Calculated properties

According to MS1, Zr3MoC4 (space group I4/mmm) has an enthalpy of formation of -0.60 eV per atom.
At the M05-2X level, InSbSSe2 (space group P3m1) (+1% uniaxial strain along [11-20], other dimensions held) shows a theoretical minimum direct energy gap of 2.867 eV and an optical transition energy (median) of 5.873 eV.
At the r2SCAN+D3(BJ) level, dinitrogen monoxide (space group Pnma) (+3.38% shear strain between [001] and [100]) shows an energy relative to the unstrained structure of -0.191 meV/atom and a shearing stress of 0.136 GPa.
According to r2SCAN, Sb3Se4 (space group P6_3/m) has an electronic density of states near the Fermi level (within about 0.4 eV) of 0.432 states/eV per atom.